Computed values

When Ta_Pb in galena (PbS) (with the pure elements as reservoirs) is calculated with rev-vdW-DF2 with HSE06 band edges (remark: not checked against measurements), the ΔHf (EF = E_VBM + Eg/2) is -0.62 eV and the energetically most favorable charge state, Fermi level halfway between VBM and CBM is 3 e. When Hf_Al in Ga₇AlAs₈ [F4̄3m] (an ordered alloy, with the pure elements as reservoirs) is calculated with HSE06 (remark: a hybrid suits this metal reservoir poorly; not checked against measurements), the ΔHf (EF = E_VBM + Eg/2) is 1.02 eV, the energetically most favorable charge state, Fermi level halfway between VBM and CBM is 1 e, the defect formation energy at the valence band maximum (q = +1) is 0.28 eV and the defect formation energy at the valence band maximum (q = 0) is 1.62 eV. We ran r2SCAN+rVV10 with HSE06 band edges on Rh_Mo in 2H-MoTe₂ [P6₃/mmc] (with the pure elements as reservoirs) (remark: not checked against measurements) and found that its ΔHf (EF = E_VBM + Eg/2) is 1.24 eV and its energetically most favorable charge state, Fermi level halfway between VBM and CBM is 0.00 e. We ran rev-vdW-DF2 with HSE06 band edges on Br_S in 1T-HfS₂ [P3̄m1] (with the pure elements as reservoirs) (remark: not checked against measurements) and found that its ΔHf (EF = E_VBM + Eg/2) is -0.12 eV and its energetically most favorable charge state, Fermi level halfway between VBM and CBM is 1 e. We ran rev-vdW-DF2 with HSE06 band edges on F on Se's site in rhombohedral Bi2Se3 [R-3m] (on the 6c site with 3 Bi neighbours at a mean 2.85 Å, with the pure elements as reservoirs) (remark: not checked against measurements) and found that its ΔHf (EF = E_VBM + Eg/2) is -2.24 eV and its energetically most favorable charge state, Fermi level halfway between VBM and CBM is 1 e. When Pdᵢ in rhombohedral LiNbO₃ [R3c] (with the pure elements as reservoirs) is calculated with r2SCAN with HSE06 band edges (remark: a lower state may be missing; the guest may have taken a host atom's site; not checked against measurements), the ΔHf (EF = E_VBM + Eg/2) is 1.82 eV and the energetically most favorable charge state, Fermi level halfway between VBM and CBM is 3 e. We ran r2SCAN with HSE06 band edges on Li_Al in ScAl₇N₈ [Cm] (an ordered alloy, on the 2a site with 4 N neighbours at a mean 1.91 Å, with the pure elements as reservoirs) (remark: a lower state may be missing; not checked against measurements) and found that its ΔHf (EF = E_VBM + Eg/2) is 3.70 eV and its energetically most favorable charge state, Fermi level halfway between VBM and CBM is -2 e. When In_Al in Al₈SbAs₇ [F4̄3m] (an ordered alloy, on the 16e site with 4 As neighbours at a mean 2.48 Å, with the pure elements as reservoirs) is calculated with rev-vdW-DF2 with HSE06 band edges (remark: not checked against measurements), the ΔHf (EF = E_VBM + Eg/2) is 0.68 eV and the energetically most favorable charge state, Fermi level halfway between VBM and CBM is 0.00 e. When Ni on Ga's site in GaAl3P4 [P-43m] (an ordered alloy, with the pure elements as reservoirs) is calculated with r2SCAN with HSE06 band edges (remark: not checked against measurements), the ΔHf (EF = E_VBM + Eg/2) is 1.91 eV and the energetically most favorable charge state, Fermi level halfway between VBM and CBM is -1 e. When Re_Al in GaAlSb₂ [P4̄m2] (an ordered alloy, with the pure elements as reservoirs) is calculated with rev-vdW-DF2 with HSE06 band edges (remark: not checked against measurements), the ΔHf (EF = E_VBM + Eg/2) is 3.59 eV and the energetically most favorable charge state, Fermi level halfway between VBM and CBM is 0.00 e. When Se_O in HfZrO₄ [Cmmm] (on the 4j site with 2 Hf + 1 Zr neighbours at a mean 2.10 Å, with the pure elements as reservoirs) is calculated with r2SCAN with HSE06 band edges (remark: not checked against measurements), the ΔHf (EF = E_VBM + Eg/2) is 6.02 eV and the energetically most favorable charge state, Fermi level halfway between VBM and CBM is 0.00 e. When Ni_Y in trigonal YOF (with the pure elements as reservoirs) is calculated with r2SCAN with HSE06 band edges (remark: not checked against measurements), the ΔHf (EF = E_VBM + Eg/2) is 8.17 eV and the energetically most favorable charge state, Fermi level halfway between VBM and CBM is -1 e. When Cuᵢ in Ge₄SeS₃ [P1̄] (an ordered alloy, with the pure elements as reservoirs) is calculated with rev-vdW-DF2 with HSE06 band edges (remark: a lower state may be missing; not checked against measurements), the ΔHf (EF = E_VBM + Eg/2) is 0.82 eV and the energetically most favorable charge state, Fermi level halfway between VBM and CBM is 1 e. We ran r2SCAN with HSE06 band edges on Ca_Ga in luzonite Ga₃AlAs₄ (an ordered alloy, with the pure elements as reservoirs) (remark: not checked against measurements) and found that its ΔHf (EF = E_VBM + Eg/2) is 0.16 eV and its energetically most favorable charge state, Fermi level halfway between VBM and CBM is -1 e. We ran r2SCAN with HSE06 band edges on Naᵢ in MgZn₃Se₄ [P4̄3m] (an ordered alloy, with the pure elements as reservoirs) (remark: a lower state may be missing; not checked against measurements) and found that its ΔHf (EF = E_VBM + Eg/2) is -0.34 eV and its energetically most favorable charge state, Fermi level halfway between VBM and CBM is 1 e. When interstitial Fe in α-quartz GeO2 [P3121] (with the pure elements as reservoirs) is calculated with rev-vdW-DF2 with HSE06 band edges (remark: a lower state may be missing; not checked against measurements), the ΔHf (EF = E_VBM + Eg/2) is 0.33 eV and the energetically most favorable charge state, Fermi level halfway between VBM and CBM is 2 e.